| Crystal | Case | Theory | Remark | Initial-state O 1s binding-energy shift (relative to its element's mean in the defect-free film) [eV] | Initial-state O 1s binding-energy shift (relative to the same atom without the defect) [eV] |
|---|---|---|---|---|---|
| amorphous InGaZnO4 | O atom (bonded to 3 In; 3.22 Å from the defect) at interstitial H (charge -1; as H on metal; nearest metals In at 1.8 Å, Zn at 2.0 Å, In at 2.2 Å, In at 2.7 Å and Zn at 2.8 Å) | r²SCAN | not checked against measurements; a learned potential made the glass; usually not the lowest form at this charge; without the cell's charged background, about 0.2 eV higher per unit of positive charge; with the core hole its sign may differ | -0.52 | -0.14 |